Computed values

InGaZnO4 (amorphous, low density, 5.53 g/cm³), O atom (bonded to 1 In and 2 Ga; 4.00 Å from the defect) at interstitial H (charge +1; as a hydroxyl; nearest metals Zn at 2.5 Å, Ga at 2.5 Å, Zn at 2.5 Å, Ga at 2.7 Å and Zn at 3.0 Å) by r²SCAN (remark: such values missed their lab check; a learned potential made the glass) -> ¹⁷O C_Q 4.89 MHz, asymmetry η_Q of the quadrupole coupling tensor 0.11
amorphous mixed oxide of indium, gallium and zinc in the atomic proportions 2:1:1, O atom (bonded to 3 In and 1 Zn at 1.99 to 2.28 Å), defect-free, quenched sample 6 by r2SCAN with semicore states (remark: such values missed their lab check; a learned potential made the glass) -> ¹⁷O C_Q -2.23 MHz